DFT results

compound, symmetry, case, functional, remark, result
orthorhombic barium titanium oxide, Amm2, -1% biaxial strain in the (100) plane, rigid-ion Morse (force field), doubtful, elastic strain energy 1.708 meV atom⁻¹; average in-plane stress (σxx + σyy)/2 (tensile > 0) -2.186 GPa
Rb4SnO4, P-1, "+3% uniaxial strain along [100], other dimensions held", MACE-MPA-0 (machine-learned potential), -, "elastic strain energy 2.687 meV atom⁻¹; σ (uniaxial, tension positive) 1.143 GPa"
tetragonal iridium dioxide, P42/mnm, +2% biaxial strain in the (110) plane, PET-MAD-S 1.6 (machine-learned potential), -, elastic strain energy 17.61 meV atom⁻¹; average in-plane stress (σxx + σyy)/2 (tensile > 0) 12.07 GPa
monoclinic Mg5ZnO6, P2/m, +2.25% shear strain between [001] and [100], rigid-ion Morse (force field), -, elastic strain energy 1.473 meV atom⁻¹; shear stress τ 2.209 GPa
trigonal YGaN2, P3m1, -1.2% biaxial strain in the (0001) plane, HSE06 hybrid DFT, doubtful: it includes the strain energy of another functional's geometry, elastic strain energy 3.264 meV atom⁻¹
Pb3CdS4, Pmmm, +2% biaxial strain in the (001) plane, SevenNet-0 (machine-learned potential), -, elastic strain energy 5.556 meV atom⁻¹; average in-plane stress (σxx + σyy)/2 (tensile > 0) 1.714 GPa
tetragonal In2PAs, I-42d, +2.4% biaxial strain in the (100) plane, PET-MAD-S 1.6+D3(BJ) (machine-learned potential), -, elastic strain energy 6.846 meV atom⁻¹; average in-plane stress (σxx + σyy)/2 (tensile > 0) 1.710 GPa
rutile titania, -, "+2.4% biaxial strain in the (100) plane, other dimensions held", GGA-PBEsol, -, elastic strain energy 18.79 meV atom⁻¹; average in-plane stress (σxx + σyy)/2 (tensile > 0) 12.00 GPa
2H-tungsten(IV) selenide, -, +1.6% uniaxial strain along [1-100], GFN1-xTB (tight binding), -, "elastic strain energy 2.577 meV atom⁻¹; σ (uniaxial, tension positive) 2.676 GPa"
cubic Si4Ge3C, P-43m, -0.5% uniaxial strain along [111], MS2, doubtful: it includes the strain energy of another functional's geometry, elastic strain energy -0.752 meV atom⁻¹
tetragonal FePt2Ni, P4/mmm, -1.2% uniaxial strain along [001], MACE-MPA-0 (machine-learned potential), -, "elastic strain energy 0.699 meV atom⁻¹; σ (uniaxial, tension positive) -1.290 GPa"
rhombohedral SnSi4, R-3m, +1.2% biaxial strain in the (10-10) plane, PET-OMat-S (machine-learned potential), -, elastic strain energy 3.153 meV atom⁻¹; average in-plane stress (σxx + σyy)/2 (tensile > 0) 1.784 GPa
KLaRu2O6, Amm2, +4.5% biaxial strain in the (001) plane, rev-vdW-DF2, -, elastic strain energy 49.95 meV atom⁻¹; average in-plane stress (σxx + σyy)/2 (tensile > 0) 13.71 GPa
sinoite (disilicon dinitride oxide), -, -2.4% biaxial strain in the (001) plane, PET-MAD-S 1.6 (machine-learned potential), -, elastic strain energy 13.04 meV atom⁻¹; average in-plane stress (σxx + σyy)/2 (tensile > 0) -7.028 GPa
Sb3InSe2Te4, -, "free-standing 2D crystal, +1.5% uniaxial strain in its plane, at right angles to a shortest lattice vector, other dimensions held", GGA-PBE, -, "elastic strain energy 1.028 meV atom⁻¹; in-plane uniaxial stress (+ tensile, − compressive) 0.711 N/m"
trigonal In3GaSe4, P3m1, -0.5% biaxial strain in the (11-20) plane, MACE-MPA-0+D3(BJ) (machine-learned potential), -, elastic strain energy 0.271 meV atom⁻¹; average in-plane stress (σxx + σyy)/2 (tensile > 0) -0.304 GPa
trigonal Sn4Ge7Si, P3m1, -0.8% biaxial strain in the (0001) plane, DFT-LDA, doubtful, elastic strain energy 1.560 meV atom⁻¹
hexagonal HfZrN2, P-6m2, -1.5% uniaxial strain along [1-100], PET-OMAD-S (machine-learned potential), -, "elastic strain energy 3.217 meV atom⁻¹; σ (uniaxial, tension positive) -5.940 GPa"
triclinic Sn2Si7C, P1, -2.4% biaxial strain in the (001) plane, SevenNet-l3i5 (machine-learned potential), doubtful: it relaxed to a cell whose proportions differ from the given one's by over 8%, elastic strain energy 7.787 meV atom⁻¹; average in-plane stress (σxx + σyy)/2 (tensile > 0) -2.541 GPa
trigonal Co2NiSi6, P-3m1, "+2.4% uniaxial strain along [0001], other dimensions held", MACE-MPA-0 (machine-learned potential), -, "elastic strain energy 7.046 meV atom⁻¹; σ (uniaxial, tension positive) 6.761 GPa"
tetragonal indium monobismuthide, P4/nmm, +0.5% biaxial strain in the (001) plane, PET-OMAD-S (machine-learned potential), -, elastic strain energy 0.216 meV atom⁻¹; average in-plane stress (σxx + σyy)/2 (tensile > 0) 0.247 GPa
hexagonal Pt6GeSi2, P-6, -1% uniaxial strain along [0001], PET-OMat-S (machine-learned potential), -, "elastic strain energy 0.516 meV atom⁻¹; σ (uniaxial, tension positive) -1.113 GPa"
cubic niobium stannide, Pm-3m, +2.4% shear strain between [001] and [110], PET-MAD-S 1.6 (machine-learned potential), -, elastic strain energy 2.249 meV atom⁻¹; shear stress τ 1.667 GPa
NaCl-type lanthanum monoarsenide, -, "-1.5% biaxial strain in the (110) plane, other dimensions held", PBE+D4, -, elastic strain energy 7.146 meV atom⁻¹; average in-plane stress (σxx + σyy)/2 (tensile > 0) -2.701 GPa
half-Heusler TiPtGe, -, +1.6% uniaxial strain along [001], GGA-PBE, -, "elastic strain energy 1.435 meV atom⁻¹; σ (uniaxial, tension positive) 1.651 GPa"
monoclinic Ge3Si3N8, C2, -1.6% biaxial strain in the (001) plane, GGA-PBEsol, -, elastic strain energy 8.331 meV atom⁻¹; average in-plane stress (σxx + σyy)/2 (tensile > 0) -8.071 GPa
Ge2SiN4, I-42d, -2.25% biaxial strain in the (100) plane, PET-OMAD-S (machine-learned potential), -, elastic strain energy 9.351 meV atom⁻¹; average in-plane stress (σxx + σyy)/2 (tensile > 0) -6.125 GPa
orthorhombic CrTi2TaC4, Cmmm, -1% uniaxial strain along [001], MACE-MPA-0 (machine-learned potential), -, "elastic strain energy 1.403 meV atom⁻¹; σ (uniaxial, tension positive) -4.549 GPa"
C, Fd-3m, -1% biaxial strain in the (001) plane, CHGNet 0.3.0 (machine-learned potential), -, elastic strain energy 1.969 meV atom⁻¹; average in-plane stress (σxx + σyy)/2 (tensile > 0) -5.876 GPa
24R-carborundum, R3m, +1.2% uniaxial strain along [1-100], PET-OMAD-S+D3(BJ) (machine-learned potential), -, "elastic strain energy 2.074 meV atom⁻¹; σ (uniaxial, tension positive) 5.363 GPa"
rhombohedral YSc4In2N7, R3m, -2% biaxial strain in the (11-20) plane, PET-OMAD-S (machine-learned potential), -, elastic strain energy 12.45 meV atom⁻¹; average in-plane stress (σxx + σyy)/2 (tensile > 0) -8.504 GPa
BaMg2Bi2, P-3m1, "+2.4% uniaxial strain along [0001], other dimensions held", PET-OMat-S (machine-learned potential), -, "elastic strain energy 3.356 meV atom⁻¹; σ (uniaxial, tension positive) 1.260 GPa"